compound  space group  theory  remark  result
CClN  Pmmn  HSE06+D3  -  theoretical E_g (direct) 7.439 eV
rhombohedral CaSnSe2  R-3m  r2SCAN  -  mean atomic volume 27.3 Å3/atom
rhombohedral InGa4Al2P7  R3m  PBEsol  without LO-TO splitting  highest Γ-point phonon frequency 463 cm-1
rhombohedral Cd5Sn3Se8  R-3m  PBEsol  -  mean atomic volume 23.8 Å3/atom